{"compound": "HfS3", "space_group": "P2_1/m", "method": "optB88-vdW", "hole mass (harmonic mean over directions) [m_e]": 0.662}
{"compound": "SrCd2P2", "system": "(0001) thin film, slab thickness of about 15 Å, indexed in the ordered cell, Cd atoms nearest the surface replaced with Zn", "method": "DFT-PBEsol", "ionization potential [eV]": 5.00}
{"compound": "ordered Hf0.2Ti0.8N", "space_group": "R-3m", "method": "DFT-r2SCAN", "density of states within about 0.4 eV of the Fermi level [states/eV per atom]": 0.400}
{"compound": "NbWSi4", "space_group": "C2/m", "system": "(100) surface plane, slab thickness = 4.0 Å", "method": "DFT-PBE", "work function [eV]": 4.42}